[r2SCAN meta-GGA] RbK3Na2Al2H12 (P4/nmm): volume = 13.3 Å³/atom
[r2SCAN+U] Y2VMoO6 (P2_1/c): largest atomic moment = 1.68 μB, magnetisation = 0.10 T, lead of parallel spins over the best other order = -17 meV per magnetic atom
[DD-RSH-CAM with spin-orbit coupling] Zn2Ti3O8 (P2_1/c): theoretical band gap = 6.29 eV
[r2SCAN meta-GGA] ZnSc2S4 (Fd-3m): volume = 20.6 Å³/atom